We ran LAK + Landauer transport on S at the Σ3 (112) symmetric tilt boundary with a [1-10] tilt axis in fcc copper (occupying Cu lattice sites, 3.19 solutes per nm²) (remark: the same calculation in r2SCAN missed its lab check on pure metals' clean boundaries; the solute changed the boundary's structure; may not be converged) and found that its specific resistance added to the clean boundary's is 0.459 fΩ m², its specific resistance is 0.569 fΩ m², its mean electron reflection probability is 39.0 % and its Landauer conductance per area is 0.6857 ×10¹⁵ S/m².
We ran PBE0-D3(BJ)//ωB97X-D3(BJ) on the gas-phase reaction between WOCl4 and N2H4 yielding the addition product W(NH2NH)(OH)Cl4 (remark: not checked against measurements) and found that its activation enthalpy at 298 K (from separated reactants, singlet path) is 30.4 kJ/mol.
When a Zn atom (bonded to 4 O; to 3 O without the defect; 2.22 Å from the defect) at an O vacancy (charge +2; the missing O was bonded to 1 In and 2 Zn; nearest metals Zn at 2.2 Å, Zn at 2.3 Å, In at 2.4 Å, Zn at 3.1 Å and In at 3.1 Å) in amorphous In-Ga-Zn oxide (In:Ga:Zn = 2:1:3) is calculated with LAK on r2SCAN geometries (remark: such values missed their lab check; a learned potential made the glass; the sign means little, as η is near 1), the quadrupole coupling C_Q of ⁶⁷Zn is 27.1 MHz.
We ran binary-encounter-Bethe (BEB) theory on Hartree-Fock orbitals with an ωB97M-V threshold on gaseous TiCl2(NMe2)2 (name: dichlorobis(dimethylamido)titanium) (remark: not checked against measurements; Hartree-Fock's electronic state may differ from DFT's) and found that its total electron-impact ionization cross section at 10 eV is 0.218 Å², its total electron-impact ionization cross section at 12 eV is 0.722 Å², its total electron-impact ionization cross section at 15 eV is 2.85 Å², its total electron-impact ionization cross section at 20 eV is 8.05 Å², its total electron-impact ionization cross section at 30 eV is 15.8 Å² and its total electron-impact ionization cross section at 50 eV is 22.5 Å².
We ran r2SCAN+rVV10//rev-vdW-DF2 on Rh(CH2CHCH2)3(ads) → Rh(CH2CHCH2)2(ads) + CH2CHCH2(ads) on O-covered Rh(111), initial O coverage 10.2 atoms nm⁻² (slab cell with a surface area of 1.57 nm²) (remark: the same calculation in rev-vdW-DF2 missed its lab check on clean surfaces' barriers; the path may rise further; any barrier to entering the layer is left out; only an estimate, as no saddle converged; the slab's lower magnetic state isn't used) and found that its energy of the transition state relative to the gas-phase reactant is -1.67 eV.
When O_i in a-In-Ga-Zn-O (In:Ga:Zn = 2:1:2) (site hosting a peroxide anion at net defect charge 0, cation–O distances 2.00 Å (Zn) and 2.14 Å (In) for one atom, 1.93 Å (Zn) and 2.27 Å (In) for the other) is calculated with HSE06 (relaxed in HSE06) (remark: a learned potential made the glass; not checked against measurements, and a related check on crystals missed; the RPA puts such levels lower in energy; one site in one model), the transition level below conduction band (0/-2) is 0.38 eV.
We ran r2SCAN meta-GGA on an O atom (bonded to 3 In and 1 Zn; 3.06 Å from the defect) at an O vacancy (charge 0; the missing O was bonded to 2 In and 1 Ga; nearest metals Ga at 1.6 Å, In at 1.9 Å, In at 2.6 Å, In at 3.5 Å and In at 3.7 Å) in amorphous In-Ga-Zn oxide (In:Ga:Zn = 3:1:1) (remark: such values missed their lab check; a learned potential made the glass; it may ionize in a larger cell) and found that its quadrupole coupling C_Q of ¹⁷O is 3.28 MHz and its field-gradient asymmetry η is 0.70.
We ran HSE06-D3(BJ)//r2SCAN+rVV10 on the reaction O-H* + Ru(EtCp)(NC4H4) → O-Ru(EtCp)* + pyrrole (Ru(EtCp)(NC4H4) = (ethylcyclopentadienyl)(pyrrolyl)ruthenium) at a full inhibitor layer of bis(dimethylamino)dimethylsilane (bound by SiMe2(NMe2)2 + H* → SiC4H12N* + C2H7N; 0.7 per nm²) on SiOCH model surface of methylated a-SiO2 (2.8 Si-CH3/nm², 1.4 OH/nm²) (in-plane cell area 1.45 nm²) (remark: not checked against measurements; from a constrained structure, not a true saddle; one patch of a glass that a learned potential made; the slab may have a lower form; the true top may be higher) and found that its transition-state energy (relative to the separated reactants) is 0.50 eV, its activation barrier (from the adsorbed state) is 1.30 eV and its shift of the transition-state energy by the inhibitor (inhibited less uninhibited surface, each at its best site) is 0.28 eV.
When the gas-phase reaction HfCpCl3 + cyclo[NHSiH2NHSiH2] → Hf(cyclo[NSiH2NHSiH2])Cl3 + CpH (second reactant: a molecular model of a silazane ring of two Si; surface modeled: silicon nitride) is calculated with transition-state theory with Eckart tunneling on ωB97M-V//ωB97X-D3(BJ) (remark: not checked against measurements; a structure keeps a stray imaginary mode), the log10 of the reaction probability per collision (100 °C, high-pressure limit) is -21.9, the log10 of the reaction probability per collision (200 °C, high-pressure limit) is -18.7, the log10 of the reaction probability per collision (300 °C, high-pressure limit) is -16.6 and the log10 of the reaction probability per collision (400 °C, high-pressure limit) is -15.0.
When an O atom (bonded to 2 Ga and 1 Zn; 3.66 Å from the defect) at an O vacancy holding one H (charge -1; as H on metal; the missing O was bonded to 3 Ga; nearest metals Ga at 1.6 Å, Ga at 1.8 Å, Ga at 2.1 Å, Ga at 3.4 Å and Ga at 3.4 Å) in amorphous oxide of Ga and Zn in the atomic ratio 5:1 is calculated with r2SCAN meta-GGA (remark: not checked against measurements; a learned potential made the glass; metals trap two of the electrons, and in HSE06 such forms are almost never as stable as charge +1; without the cell's charged background, about 0.2 eV higher per unit of positive charge; with the core hole its sign may differ), the initial-state O 1s binding-energy shift (relative to its element's mean in the defect-free film) is -0.59 eV and the initial-state O 1s binding-energy shift (relative to the same atom without the defect) is 0.01 eV.
We ran ωB97X-D3(BJ) on gaseous ZrCl2(NEtMe)⁻ (singlet, anion of: dichloro(ethylmethylamido)zirconium) and found that its Hirshfeld charge on the Zr atom is 0.02 e, its Hirshfeld charge on each Cl atom is -0.34 e and its Hirshfeld charge on the ethylmethylamido ligand is -0.33 e.
We ran PBEsol ΔSCF on r2SCAN+rVV10 geometries on an N atom (in CH5AlN; bonded to 2 H and Al; accepting 2 H bonds from N, donating an H bond to N) of the adsorbed product of the step N-AlMe2* + NH3 → N-AlMe(NH2)* + CH4 (earlier: AlMe3 monomer binds at N-H and loses Me as CH4) on AlN(10-10) with coadsorbed NH2 and H, one on each first-layer Al and N atom, respectively (surface coverage 1.08 nm⁻²) (remark: its lab check passed, but had no case like this; the product may have lower forms) and found that its core-level N 1s binding energy (from the vacuum level of the adsorbate-free surface, calibrated to one measured line) is 401.74 eV and its core-level N 1s binding-energy shift (relative to the substrate's own line) is 0.80 eV.
When the dissociation of adsorbed cyclo[CH(SiH2)CHCHCHCH] into adsorbed Cp and SiH2 on the Si-terminated TiSi(210) surface (lattice parameters b < c < a) is calculated with r2SCAN+rVV10//rev-vdW-DF2 (remark: the same calculation in rev-vdW-DF2 missed its lab check; the saddle is mainly another motion than the bond's breaking), the activation barrier from the adsorbed reactant is 0.63 eV.
When the gas-phase protolysis Rh(CH2CHCH2)3 + HI → Rh(CH2CHCH2)2I + CH3CHCH2 is calculated with transition-state theory with Eckart tunneling on ωB97M-V//ωB97X-D3(BJ) (remark: this method missed its lab check on rates), the log10 of the rate constant in cm³ molecule⁻¹ s⁻¹ (100 °C, high-pressure limit) is -18.3, the log10 of the rate constant in cm³ molecule⁻¹ s⁻¹ (200 °C, high-pressure limit) is -17.4, the log10 of the rate constant in cm³ molecule⁻¹ s⁻¹ (300 °C, high-pressure limit) is -16.8 and the log10 of the rate constant in cm³ molecule⁻¹ s⁻¹ (400 °C, high-pressure limit) is -16.4.
When Zr5CuBi3 [P63/mcm] (r2SCAN structure) is calculated with PBEsol + Boltzmann transport with a constant relaxation time (remark: the same calculation in r2SCAN missed its lab check on Hall coefficients for a constant mean free path; so anisotropic that a polycrystal's value can lie far from the mean), the ordinary weak-field Hall coefficient at 295 K (negative if electron-like) (field along a) is 4.38 ×10⁻¹⁰ m³/C, the ordinary weak-field Hall coefficient at 295 K (negative if electron-like) (field along c) is -10.6 ×10⁻¹⁰ m³/C and the ordinary weak-field Hall coefficient at 295 K (negative if electron-like) (averaged over directions) is -0.630 ×10⁻¹⁰ m³/C.
We ran transition-state theory with Eckart tunneling on PW6B95-D3(BJ)//ωB97X-D3(BJ) on the gas-phase oxidative addition Ru(C2H5)Cp(CO) + Si2H6 → Ru(C2H5)(SiH3)2Cp(CO) (remark: the same calculation in ωB97M-V missed its lab check on rates; may be far slower at low pressure) and found that its log10 of the rate constant in cm³ molecule⁻¹ s⁻¹ (100 °C, high-pressure limit) is -20.7, its log10 of the rate constant in cm³ molecule⁻¹ s⁻¹ (200 °C, high-pressure limit) is -19.4, its log10 of the rate constant in cm³ molecule⁻¹ s⁻¹ (300 °C, high-pressure limit) is -18.6 and its log10 of the rate constant in cm³ molecule⁻¹ s⁻¹ (400 °C, high-pressure limit) is -18.0.
When a single Mn adatom on bare θ-TaN(0001), ending in Ta is calculated with transition-state theory on RPBE with rev-vdW-DF2's prefactor (remark: the same calculation in r2SCAN+rVV10 missed its lab check on barriers; only a scale, as the barrier is under 3 kT), the rate per path of hopping in the easiest direction (25 °C) is 6.8e+10 s⁻¹, the rate per path of hopping in the easiest direction (100 °C) is 1e+11 s⁻¹, the rate per path of hopping in the easiest direction (250 °C) is 1.7e+11 s⁻¹ and the rate per path of hopping in the easiest direction (400 °C) is 2.3e+11 s⁻¹.
We ran r2SCAN ΔSCF on r2SCAN+rVV10 geometries on an F atom (bonded to Ta, and to Al of the surface; one of 2 alike) of intact adsorbed TaF5 on bare (110) face of NiAl (surface coverage 1.08 nm⁻²) (remark: not checked against measurements) and found that its core-level F 1s binding-energy shift (relative to F bonded to Ta in gaseous TaF5, 1.88 Å from its heavy neighbour, after adding the adsorbate-free surface's work function) is -2.70 eV, its initial-state part of the F 1s shift (relative to F bonded to Ta in gaseous TaF5, 1.88 Å from its heavy neighbour, after adding the adsorbate-free surface's work function) is -0.13 eV and its final-state (screening) part of the F 1s shift (relative to F bonded to Ta in gaseous TaF5, 1.88 Å from its heavy neighbour, after adding the adsorbate-free surface's work function) is -2.57 eV.
We ran detailed balance with unit sticking on r2SCAN+rVV10//rev-vdW-DF2 on MoO2I2/Mo(321) (remark: the same calculation in rev-vdW-DF2 missed its lab check on binding energies) and found that its log10 of the desorption rate constant in s⁻¹ (200 °C) is -64.3, its log10 of the desorption rate constant in s⁻¹ (300 °C) is -50.0 and its log10 of the desorption rate constant in s⁻¹ (400 °C) is -39.9.
We ran HSE06 hybrid DFT on oxygen vacancy in amorphous gallium–zinc oxide (Ga:Zn atomic ratio 1:2) (E_F at CBM, ½O2 as reference state, 156-atom structure no. 4) (remark: a learned potential made the glass; not checked against measurements) and found that its formation energy at the most stable site (charge +2) is 2.94 eV and its formation energy at the most stable site (charge 0) is 2.85 eV.
We ran HSE06 on r2SCAN geometries on an O atom (bonded to 2 In and 1 Ga; 3.36 Å from the defect) at interstitial H (charge -1; as H on metal; nearest metals Zn at 1.5 Å, In at 2.0 Å, In at 3.3 Å, Zn at 3.6 Å and In at 3.7 Å) in amorphous indium gallium zinc oxide with an atomic ratio of In:Ga:Zn = 1:1:2 (remark: such values missed their lab check; a learned potential made the glass; usually not the lowest form at this charge; includes a lasting rearrangement of the glass) and found that its quadrupole coupling C_Q of ¹⁷O is 4.84 MHz.
When CH3C(CH2)2NH2* → CH3C(CH)(CH2)NH2* + H* on the Mo/N-terminated β-Mo2N(001) surface is calculated with harmonic transition-state theory on optB88-vdW//rev-vdW-DF2 (remark: the same calculation in rev-vdW-DF2 missed its lab check on barriers), the log10 of the forward rate constant in s⁻¹ (200 °C) is 6.8, the log10 of the forward rate constant in s⁻¹ (300 °C) is 7.9, the log10 of the forward rate constant in s⁻¹ (400 °C) is 8.7 and the log10 of the backward rate constant in s⁻¹ (300 °C, per site at unit coverages) is 7.3.
When HfO2:Cd (Pca2₁, 3.12% cation-site substitution, 1.56% of O sites vacant for charge balance) (σ = 0, single SQS configuration, Hf31CdO63) is calculated with r2SCAN+rVV10 (remark: not checked against measurements), the lattice constant a is 5.233 Å, the lattice constant b is 5.018 Å and the lattice constant c is 5.062 Å.
When Mg at the coincidence interface between Cu(111) and bcc Ta(110) (preferred site, one solute per 0.78 nm², interface cell of 14:10 surface cells, relative rotation 10.2°, strain applied to Ta 3.1% and -2.7%) is calculated with r2SCAN meta-GGA (remark: an idealized interface, with no sites tried inside the Ta), the shortest Mg-Cu distance from the solute is 2.55 Å, the Bader charge of the Mg solute is 1.58 e and the Voronoi volume of the Mg solute is 12.7 Å³.